Calculations on [Hf(C5H7O2)2(H2O)4]²⁺ in aqueous solution (square antiprismatic, singlet, ligand bound by 4 carbonyl O; ligand, in any protonation state: acetylacetonate) with B3LYP-D4/C-PCM with 12 explicit outer waters yield an average of the Hf–O(C=O) bond lengths of 2.158 Å, a mean Hf–O(H2O) bond length of 2.274 Å, a hydrogen-bond number NHB (donor: solute, acceptor: outer waters) of 8 and a number of solute–outer water hydrogen bonds with the solute as acceptor of 2.